DFT results

When TiTa2NiSi4 (Pmm2) (under 3 GPa pressure) is calculated with MACE-MPA-0 (machine-learned potential) (remark: doubtful: it relaxed to a cell whose proportions differ from the given one's by over 8%), the mean atomic volume is 14.4 Å³/atom.
We ran DFT (PBEsol) on V5W2Cr (I4/mmm) (under 12 GPa pressure) and found that its density of states N(E) averaged over approximately E_F ± 0.2 eV is 1.029 states/eV per atom.
When In2Se (C2/m) (+1.2% isotropic strain within the (100) plane) is calculated with DFT (PBEsol), the longest Se bond length in the first coordination shell is 2.917 Å and the out-of-plane strain ε_⊥ for the (100) orientation is -1.451 %.
When CuFeBr2I2 (P1) is calculated with DFT (PBEsol), the electron band mass is 3.92 m_0.